potassium orthostannate (K4SnO4) (P-1), Na substitutional on K (site 4 of 4), sublattice concentration 1/16 by MACE-MPA-0 (machine-learned potential) -> substitution energy 0.19 eV
GaCoIrSc (F-43m), Zr substitutional on Sc, sublattice concentration 1/8 by r²SCAN -> substitution energy -0.30 eV
PtFe3 (R-3m), Ag substitutional on Pt, sublattice concentration 1/8 by OFR2 (remark: doubtful: it includes the strain energy of another functional's geometry) -> substitution energy 1.58 eV
SnYF7 (P21), La substitutional on Y, sublattice concentration 1/4 by GGA-PBEsol -> substitution energy 0.15 eV
Ta5Ti (P21/m), Hf substitutional on Ti, sublattice concentration 1/4 by r²SCAN -> substitution energy 0.23 eV
Co2HfSi2 (I4/mmm), Ga substituting for Si, 1 in 10 by HSE -> substitution energy 1.25 eV
lithium niobite (LiNbO2) (P63/mmc), Ag substitutional on Nb, sublattice concentration 1/8 by MACE-MPA-0 (machine-learned potential) -> substitution energy 4.15 eV
VTi2WO8 (Cmmm), P substitutional on O (next to 2 Ti and 1 V), sublattice concentration 1/16 by GGA-PBEsol (remark: not the ground state) -> substitution energy 6.41 eV
Mg4Ca8Sr (C2/m), Ta substitutional on Ca (14-fold site), sublattice concentration 1/16 by PET-MAD-S 1.6 (machine-learned potential) -> substitution energy 3.67 eV
Ca5Ge3O11 (P-1), Ga substitutional on Ge (site 2 of 3), sublattice concentration 1/6 by r²SCAN+D3(BJ) -> substitution energy 2.40 eV
Mg2Pt3Al (Cmmm), Cd substituting for Mg (site 3 of 3), 1 in 12 by SevenNet-0 (machine-learned potential) -> substitution energy 1.15 eV
Al2PtIrMg4 (P-6m2), Pd substitutional on Pt, sublattice concentration 1/4 by HSE -> substitution energy 0.88 eV
Ni6FeGe (P4/mmm), Pt substitutional on Fe, sublattice concentration 1/4 by GGA-PBEsol -> substitution energy 0.36 eV
Ti2MoPd (P4/mmm), V substituting for Mo, 1 in 8 by HSE -> substitution energy 0.42 eV
Sn2ZrS6 (P-31m), N substitutional on S, sublattice concentration 1/18 by HSE06+D3(BJ) (remark: doubtful: it includes the strain energy of another functional's geometry) -> substitution energy 3.16 eV
kesterite-type CZTS, Ge substitutional on Zn, sublattice concentration 1/4 by GGA-PBEsol -> substitution energy 2.07 eV